- Hf3SiC [Cmcm]: DFT (r2SCAN) volume per atom 16.4 A^3/atom
- BiAlSe3 [P21/c]: HSE06+D3 calculated E$_g$ 2.05 eV
- Li5Ni2Fe5O12 [Cm]: r2SCAN+U ρ 4.83 g/cm^3, energy relative to competing phases 10 meV per atom
- Be$_2$PN$_3$ [No. 36]: the study of doping limits (r2SCAN, against HSE06's band edges) n-type doping limit below the conduction band minimum 1.63 eV, p-type Fermi-level pinning energy above the valence-band maximum 0.98 eV, larger of the doping-limit offsets E$_C$ − E$_{lim}$(n) and E$_{lim}$(p) − E$_V$ 1.63 eV
- orthorhombic HfCaO$_3$, (001) surface: the study of adsorption in HSE06 (starting from r2SCAN's structures) E$_{ads}$(F) from HSE06 0.48 eV
- BaSiN$_2$ [No. 64]: an estimate of Ce³⁺'s light (r2SCAN+U ΔSCF and a learned potential's force constants, scaled to measurement) estimated Ce³⁺ 5d–4f photoluminescence (PL) energy 2.84 eV
- Sr3Ir2O7 [P2/c]: DFT (r2SCAN) modulus of elasticity in shear 53 GPa, Young's modulus (Y) 143 GPa
- Ga$_2$GeTe [No. 122], (110) surface: the study of adsorption in HSE06+D4 (starting from r2SCAN's structures) HSE06-D4 adsorption energy of CO -0.37 eV
- CuMg15S16 [I4/mmm]: r2SCANh volume per atom 17.5 A^3/atom
- GeSi$_2$O$_6$ [No. 5]: PBE0 ΔE$_f$ -2.51 eV atom⁻¹
- IrRh$_2$Ag$_3$S$_6$ [No. 12]: DFT (r2SCAN) ρ 6.51 g/cm^3, energy relative to competing phases 0 meV per atom, cohesive energy of the solid 4.14 eV atom⁻¹
- Al$_3$Zr$_5$N [No. 193]: DFT (r2SCAN) ρ 5.53 g/cm^3, energy relative to competing phases 52 meV per atom, cohesive energy of the solid 5.69 eV atom⁻¹, density of states at the Fermi level 0.62 per eV per atom
- Y$_2$PbTe$_4$ [No. 10], (001) surface: r2SCAN+rVV10 γ$_{surf}$ 0.30 J/m^2
- Sc$_6$SeO$_{12}$ [No. 148]: DFT (r2SCAN) modulus of elasticity in shear 87 GPa, Young's modulus (Y) 225 GPa
- AgCaPO$_4$ [No. 63]: hybrid DFT (HSE06) calculated E$_g$ 3.79 eV
- Bi2TeO6 [Cmce], Sb on Te's site: the study of a defect (r2SCAN, against HSE06's band edges, with one trapped carrier's self-interaction removed) defect formation energy E$_f$ (E$_F$ at midgap, most favorable chemical potentials) 0.68 eV
- ZrCrAgS$_4$ [No. 74]: DFT (r2SCAN) ρ 4.38 g/cm^3, energy relative to competing phases 6 meV per atom, cohesive energy of the solid 4.60 eV atom⁻¹
- Rh$_3$Ni$_3$Ta$_2$ [No. 47]: DFT (r2SCAN) modulus of elasticity in shear 126 GPa, Young's modulus (Y) 327 GPa
- Ag$_3$Sb$_4$Te$_8$ [No. 12], (20$\bar{1}$) surface: r2SCAN+rVV10 γ$_{surf}$ 0.40 J/m^2
- orthorhombic Mo$_3$Al$_2$O$_{12}$, titanium-on-aluminum substitution (Ti$_{Al}$): the study of a defect (r2SCAN, against HSE06's band edges) defect formation energy E$_f$ (E$_F$ at midgap, most favorable chemical potentials) 0.18 eV
- Al$_2$V$_5$ [No. 12]: DFT (r2SCAN) ΔE$_f$ -0.20 eV atom⁻¹
- MoSBr [F-43m], neutral Mo vacancy, Mo-rich: r2SCAN+rVV10 defect formation energy 2.08 eV
- WNb$_2$B$_2$ [No. 127], (110) surface: DFT (r2SCAN) γ$_{surf}$ 3.63 J/m^2
- Sn$_{15}$Pt$_{16}$WMg$_{32}$ [No. 42]: DFT (r2SCAN) volume per atom 19.4 A^3/atom